Calculated properties

Calculations on trigonal B2 Cu1 Li3 (P3m1) with r2SCAN yield a density of 2.37 g/cm3, an atomisation energy per atom of 3.53 eV atom⁻¹ and a total density of states (TDOS) at E$_F$ of 0.22 per eV per atom.
With r2SCAN+rVV10, we obtain for cubic KCaCl$_3$ a density of 2.05 g/cm3, a signed distance to the hull of all other phases (positive above) of 67 meV/atom and an atomisation energy per atom of 3.98 eV atom⁻¹. Measurements on KCaCl3 (chlorocalcite, Pnma) find a density of 2.155 g/cm³ (X-ray cell).